CrB-type nickel monoboride, +3% (001) biaxial strain by PBEsol -> maximum distance from Ni to its first-shell neighbors 2.202 Å, out-of-plane strain ε_⊥ for the (001) orientation -2.788 %